Calculated properties

Ca2In (space group #62) by r²SCAN -> bulk modulus 30 GPa
SbSiSe3 (space group #148) by r2SCAN+rVV10 -> bulk modulus 29 GPa
AgIn3As2Te2 (space group P-4m2) by r2SCAN+rVV10 -> bulk modulus 52 GPa
SrPdSn3 (space group #107) by r2SCAN+rVV10 -> bulk modulus 67 GPa
CuAu-I Ga0.5Al0.5As by r²SCAN -> bulk modulus 74 GPa
lithium magnesium germanate (Li2MgGeO4) (space group #7) by r²SCAN -> bulk modulus 86 GPa
Ba10Gd2Y3Cu15O35 (space group P2/m) by r²SCAN -> bulk modulus 127 GPa
Ni6InPb (space group #123) by r²SCAN -> bulk modulus 166 GPa